Computed values

Q: What does r2SCAN with hybrid band edges give for the a-Sr₀.₆Hf₀.₄O₁.₄/4H-SiC heterojunction (remark: a learned potential made the glass)?
A: The VBO (barrier for holes) is 2.425 eV.

Q: What does r2SCAN+rVV10 with HSE06 band edges give for 1L-BiOBr supported on NbN(100) (remark: this method failed a lab check: a barrier's change between two contacts, against spectra)?
A: The Schottky barrier to the valence band is 3.85 eV.

Q: What does r2SCAN with HSE06 band edges give for a-ZrO₂ with an AlCa overlayer (remark: a learned potential made the glass; doubtful)?
A: The Schottky barrier to the valence band is 4.343 eV.

Q: What does r2SCAN with HSE06 band edges give for crystalline Ta3V on amorphous HfSiO4 (remark: a learned potential made the glass; doubtful)?
A: The Schottky barrier to the valence band is 4.446 eV.

Q: What does r2SCAN with HSE06 band edges give for a-ZrO₂ with a crystalline MoTiN₂ overlayer, with 7 interfacial O atoms per nm² (remark: a learned potential made the glass; doubtful)?
A: The Schottky barrier to the valence band is 2.627 eV.

Task: estimate the r2SCAN with HSE06 band edges result for a-HfSiO₄ with a crystalline Ir₃Ta overlayer, with 7 interfacial O atoms per nm² (remark: a learned potential made the glass; doubtful).
Answer: Schottky barrier to the valence band 3.315 eV

Task: estimate the r2SCAN with HSE06 band edges result for largely disordered Tl3Mo on amorphous Al2O3 (remark: a learned potential made the glass; doubtful).
Answer: Schottky barrier to the valence band 4.518 eV

Task: estimate the r2SCAN with HSE06 band edges result for a-SiO₂ with a Sn₃Pt overlayer (remark: a learned potential made the glass; doubtful).
Answer: Schottky barrier to the valence band 4.966 eV

Q: What does r2SCAN with hybrid band edges give for the a-Hf₀.₈Mg₀.₂O₁.₁N₀.₄₇/GaN heterojunction (remark: a learned potential made the glass)?
A: The VBO (barrier for holes) is 0.04 eV.

Task: estimate the r2SCAN with HSE06 band edges result for a-HfO₂ with a Sr₃Ti overlayer (remark: a learned potential made the glass; doubtful).
Answer: Schottky barrier to the valence band 4.561 eV

Q: What does r2SCAN with HSE06 band edges give for crystalline NbTiN2 on amorphous HfO2 with 2 O/nm² between them (remark: a learned potential made the glass; doubtful)?
A: The Schottky barrier to the valence band is 3.772 eV.

Task: estimate the r2SCAN with HSE06 band edges result for Mn3Hf on amorphous ZrO2 (remark: a learned potential made the glass; doubtful).
Answer: Schottky barrier to the valence band 4.072 eV